Computed values

A Zn atom (bonded to 4 O; 3.62 Å from the defect) (the lower in coupling of 2 such) at interstitial H (charge +1; as a hydroxyl; nearest metals Zn at 2.2 Å, Zn at 2.4 Å, Zn at 2.4 Å, Ga at 2.6 Å and Zn at 2.8 Å) in a-InGaZnO (In:Ga:Zn = 1:3:6) was studied in HSE06 on r2SCAN geometries (remark: such values missed their lab check; a learned potential made the glass; includes a lasting rearrangement of the glass; the sign means little, as η is near 1), where its QCC C_Q for Zn-67 equals 26.5 MHz.
wurtzite Ga0.75Sc0.25N with In on 4.17% of the cation sites (stress-free, one quasi-random Ga34Sc12In2N48 cell) was studied in HSE06 (remark: this method missed its lab check), where its theoretical E_gap (counting any defect levels) equals 3.45 eV.
Interstitial Ni in alpha-Ga2O3 (space group R-3c) was studied in DD-RSH-CAM (remark: this charge state isn't settled), where its minimum Ni–O interatomic distance in charge state +4 equals 1.83 Å, its minimum Ni–O interatomic distance in charge state +3 equals 1.85 Å and its minimum Ni–O interatomic distance in charge state +2 equals 2.01 Å.
Within r2SCAN on r2SCAN+rVV10 geometries, WS2 (2H polytype, P63/mmc) containing 3.7×10²⁰ Ta atoms per cm³ on 2% of its W lattice sites (neutral dopants periodically arranged in the layered bulk, cell fixed to the undoped r2SCAN+rVV10 one, spin-orbit interaction omitted) (remark: the same calculation in HSE06 missed its lab check) is found to have a theoretical bandgap shift upon doping, measured between the host-like band edges of -0.027 eV.
the bcc Mo(110) / 14.2 O atoms per nm² / bcc W(110) junction (listed from the bottom up, strained by up to 0.3%, close-packed rows parallel) was studied in PBEsol + Landauer transport (remark: the same calculation in r2SCAN missed its lab check on sharp joins of pure metals; an idealized interface), where its resistance–area product (RA) equals 4.05 fΩ m², its electron reflection coefficient R (mean), bottom Mo side incidence equals 83.3 %, its R̄ (incident from top W) equals 77.6 % and its ballistic Landauer conductance per unit area equals 0.1987 ×10¹⁵ S/m².
the reaction Ru(EtCp)(dmpd)* → Ru(EtCp)* + dmpd* on Ru(0001) precovered with 5.0 O per nm² (1.59 nm² cell, dmpd: 2,4-dimethylpentadienyl) was studied in r2SCAN+rVV10//rev-vdW-DF2 (remark: the same calculation in rev-vdW-DF2 missed its lab check on clean surfaces' barriers; the barrier may be too high, as the path starts above the reactants' lowest state; the path may rise further; only an estimate, as no saddle converged), where its Ea from the adsorbed reactant equals 2.01 eV and its energy of the activated complex relative to the reactant in the gas phase equals 0.12 eV.
Al/Ta co-substituted HfO2 (monoclinic, P21/c) with cation fractions of 3.12% and 3.12%, respectively (zero stress, one Hf30AlTaO64 special quasirandom structure (SQS)) was studied in LDA (remark: not checked against measurements), where its average high-frequency dielectric constant ε∞ equals 4.99.
tetragonal (P42/nmc) ZrO2 with Sm on 18.8% of the cation sites and compensating vacancies on 4.69% of the O sites (stress-free, one quasi-random Zr26Sm6O61 cell) was studied in r2SCAN+rVV10 (remark: the tetragonal cell is distorted, and is tetragonal only on average; nearer to cubic than to tetragonal), where its cell volume divided by the number of cation sites equals 34.62 Å^3.
atomic O adsorbed on hydroxylated monoclinic HfO2(-111), with 2.3 terminal OH, 2.3 bridging OH and 2.3 H2O per nm² (0.76/nm² coverage) was studied in r2SCAN+rVV10, where its shortest bond from adsorbate O to surface Hf equals 2.12 Å and its shortest adsorbate O–surface O bond length equals 1.48 Å.
the rupture of the Si–N linkage upon NH2O⁻ attack on Si(NH2)3–N(SiH3)2 (a molecular model of silicon nitride) in aqueous media (with 3 extra explicit water molecules and 1 M etchant, via an associative route) was studied in ωB97M-V/SMD//B3LYP-D4 (remark: this method missed its lab check), where its G_rel of the reactant complex (RC) at 25 °C, with the infinitely separated reactants set to zero equals 21.7 kJ/mol, its Gibbs free energy change at 25 °C from the separated reactants to transition state 1 (Si-O bond-forming step) equals 91.0 kJ/mol, its Gibbs free energy of the intermediate (adduct) relative to the separated reactants at 25 °C equals 30.9 kJ/mol, its Gibbs free energy of TS2 (Si–N bond cleavage) relative to the separated reactants at 25 °C equals 56.8 kJ/mol and its relative Gibbs energy of the post-reaction complex (25 °C, separated reactants as zero) equals -2.2 kJ/mol.
The reaction N-H* + MoO2Cl2 → N-MoO2Cl* + HCl at a full inhibitor layer of CF3COOH (bound by CF3COOH + NH2* → C2O2F3* + NH3; 3.4 per nm²), less one molecule per cell, on a-Si3N4 slab terminated by NH2 (4.3 nm⁻²) and NH (4.3 nm⁻²) (1.16 nm² supercell, gas pressure 10 Pa) was studied in transition-state theory on rev-vdW-DF2//r2SCAN+rVV10 (remark: not checked against measurements; its edge-sharing tetrahedra may be unusually reactive; one patch of a glass that a learned potential made; the slab has a lower form; with estimated vibrations), where its log10(net TOF / s⁻¹) at 250 °C, without competing reactions equals -3.7, its log10(net TOF / s⁻¹) at 400 °C, without competing reactions equals -3.1 and its log10(net TOF / s⁻¹) at 550 °C, without competing reactions equals -2.6.
Within rev-vdW-DF2, the reaction Co(Me-amd)2* → Co(Me-amd)* + Me-amd* on Si-terminated CoSi2(111) (Me-amd: N,N'-dimethylacetamidinate) (remark: this method missed its lab check; no saddle, as the path falls straight to the products) is found to have an energy of the highest point on the proposed path relative to the adsorbed reactant of 0.06 eV and a maximum energy along the proposed reaction path, relative to the gas-phase reactant of -4.04 eV.
Within HSE06 + a hydrogenic model with r2SCAN's band mass, Si on Te's site in alpha-GeTe (space group R3m) (remark: spin-orbit coupling matters here, and is left out; this method missed its lab check) is found to have an acceptor ionization energy (0/−) of 0.00 eV, a (0/−) CTL below the CBM of 0.73 eV, a (−/2−) CTL above the VBM of 0.00 eV and a (−/2−) CTL below the CBM of 0.73 eV.
Within HSE06-D3(BJ)//r2SCAN+rVV10, the reaction O-H* + Ru(tmm)(CO)3 → O-Ru(CO)3(tmm·H)* (Ru(tmm)(CO)3 = tricarbonyl(trimethylenemethane)ruthenium) at a full inhibitor layer of (dimethylamino)dimethyl(3,3,3-trifluoropropyl)silane (bound by SiMe2(C2H4CF3)(NMe2) + H* → SiC5H10F3* + C2H7N; 0.7 per nm²) on methylated amorphous SiO2 with 2.8 Si-CH3/nm² and 1.4 OH/nm² (model of SiOCH) (surface cell area 1.45 nm²) (remark: not checked against measurements; an unconfirmed saddle; one patch of a glass that a learned potential made; the slab may have a lower form) is found to have an energy of the transition state with respect to the separated reactants of 1.61 eV, a surface reaction barrier starting from the adsorbed state of 2.24 eV and a ΔETS = ETS(with inhibitor) − ETS(without inhibitor), best site on each surface of 1.17 eV.
Within scalar-relativistic r2SCAN, a free pair of neutral boron and bismuth atoms (lowest-energy electronic state found) is found to have a HOMO eigenvalue at an interatomic distance of 1.8 Å of -5.74 eV and a HOMO eigenvalue at an interatomic distance of 2 Å of -5.38 eV.
Within HSE06, V_O near the interfaces of a HfO2/SiO2 bilayer on Si(110) (Si(110)/a-SiO2 interface 1, upper Si face, 2.5 Å inside the SiO2, site with 2 nearest-neighbor Si) (remark: one site in one model; one charge is only metastable; not converged with the cell's size; this method missed its lab check; includes rebonding) is found to have a mass-weighted distortion ΔQ (+2/+1) of 19.8 amu^½ Å.